DFT results

Compound  Symmetry  Case  Functional  Remark  Result  experimental value
RaMgAsH  P3m1  -  PET-MAD-S 1.6 (machine-learned potential)  -  ΔEf -0.88 eV per atom  -
Co2NiCdN  P4/mmm  -  r2SCAN meta-GGA  -  lowest optical phonon frequency at Γ (imaginary shown as negative) 146.3 cm^-1  -
MoRu2Co  P4/mmm  with the lattice vectors of TaRu2Co  MS2  -  D(E) averaged from about 0.2 eV below to about 0.2 eV above EF 0.695 states/eV per atom; mean Fermi speed 4.631 10⁵ m/s; spin polarization P close to the Fermi level -17.10 %; largest atomic spin magnetic moment 0.984 μ_B  -
CdAlInSeTe3  P1  -  MS0  -  electron effective mass 0.18 mₑ  -
V6AlSn  Amm2  -  HISS  -  calculated band gap 0.00 eV  -
Sr2WMoO8  I-4  -  DFT (PBEsol)  -  hole effective mass (harmonic mean over directions) 2.439 mₑ; polycrystalline shear modulus in the Voigt-Reuss-Hill approximation 33.19 GPa; Young's modulus (Voigt–Reuss–Hill average) 86.21 GPa; c11 120.4 GPa; c12 61.79 GPa; c13 44.89 GPa  -
Sr3ZnGe3Si2  P-62m  -  HSE06 hybrid DFT  -  calculated band gap 0.00 eV  -
Cs2CaCl4  I4/mmm  -  HSE06 hybrid DFT  -  calculated band gap 6.35 eV  -
SnSiGe5C  Pm  -  r2SCAN meta-GGA  -  atomic volume 20.6 Å³/atom  -
Ta2Ru2CN3  Pmm2  -  DFT (PBEsol)  -  D(E) averaged from about 0.2 eV below to about 0.2 eV above EF 0.480 states/eV per atom; polycrystalline shear modulus in the Voigt-Reuss-Hill approximation 171.5 GPa; Young's modulus (Voigt–Reuss–Hill average) 440.2 GPa; Poisson's ratio (Voigt–Reuss–Hill average) 0.283; longitudinal sound velocity vl (polycrystalline) 6.690 km s⁻¹; vt (polycrystal) 3.679 km s⁻¹  -
SrPdAuAg  I-4m2  -  DFT (PBEsol)  -  c13 72.12 GPa; c33 123.6 GPa; c44 28.00 GPa; orientationally averaged unscreened plasma frequency 5.009 eV; bare in-plane plasma frequency ωp,ab 5.046 eV; unscreened plasma frequency along c 4.934 eV  -
ordered Hg0.4Zn0.6S  R3m  -  r2SCAN meta-GGA  without LO-TO splitting  highest Γ-point phonon frequency 337 cm^-1  -
ScIn3O4Cl2Br2  Fmm2  -  HSE06+D3(BJ)  -  polycrystalline shear modulus in the Voigt-Reuss-Hill approximation 25.14 GPa; Young's modulus (Voigt–Reuss–Hill average) 62.51 GPa; Γ-point frequency of the computational cell's topmost phonon branch 643.0 cm^-1; enthalpy of mixing ΔH_mix from the Pmm2 end members Sc2O2ClBr and In2O2ClBr 18.94 meV per atom; Poisson's ratio (Voigt–Reuss–Hill average) 0.243  -
Rb2SeCl4IBr  I4mm  +1.2% biaxial strain parallel to (110)  r2SCAN+D3(BJ)-ATM  -  calculated band gap 2.00 eV  -
InAlP2  P3m1  +1.5% biaxial strain in the (0001) plane  DD-RSH-CAM  -  calculated band gap 2.23 eV  Al0.5In0.5P (alloy, F-43m): smallest direct gap 2.61 eV (film, 6e+17 carriers per cm³, p-type cladding layer in laser structure, photoreflectance)
BaSBr  Immm  -  r2SCAN meta-GGA  -  ΔEf -2.16 eV per atom  -